Calculations on a (31-1)-oriented surface of Pb₅Te₇ (lead telluride) (space group C2/m) with r2SCAN+rVV10 (remark: perhaps lowered by a distortion) yield a γ_surf of 0.22 J m-2. Calculations on LuRu3B2 (space group P6/mmm) with r2SCAN yield a B0 of 244 GPa. With r2SCAN, we obtain for the Pt-Sn compound Pt₂Sn (space group Pnma) a volume of 17.4 Å³/atom. Calculations on a (110)-oriented surface of CdZn₂₆O₂₇ (cadmium zinc oxide) (space group F-43m) with r2SCAN yield an ionization potential (IP) of 6.09 eV. With r2SCAN, we obtain for GdBN₂ (space group R-3c) a G of 78 GPa and a modulus of elasticity of 203 GPa. With r2SCAN, we obtain for the Th-Zn-Ga compound Th₂ZnGa₃ (space group Fmmm) (wavelength: 633, thickness: 10) a CIE b* of -1, a CIELAB chroma of 3, a planar-surface αs of 45 %, a light transmittance τv of a layer of thickness 10 nm under daylight illumination of 22 %, a width of the photon-energy interval showing hyperbolic behaviour of 0.00 eV and a difference in reflectivity between polarization directions at a wavelength of 633 nm of 7 points. Calculations on Co₂AlSi (cobalt aluminum silicide) (space group Fm-3m) with r2SCAN yield a net magnetization of 0.31 μB/atom. With r2SCAN, we obtain for a (10-1)-oriented surface of Ta₂NiP (tantalum nickel phosphide) (space group P2₁/m) (spin-restricted) a γ_surf of 2.79 J m-2. With r2SCAN, we obtain for PbSnO₃ (lead tin oxide) (space group I4/m) a formation enthalpy of -1.51 eV atom⁻¹. With r2SCAN, we obtain for Sc7SbS5 (space group Cmcm) a formation enthalpy of -1.82 eV atom⁻¹. With RPBE, we obtain for the (311) surface of Fe3Sn4 (space group C2/m) an E_vac − EF of 4.10 eV. With r2SCAN, we obtain for Fe₂Co₅Ge (iron cobalt germanide) (space group Pbam) a formation enthalpy of -0.06 eV atom⁻¹.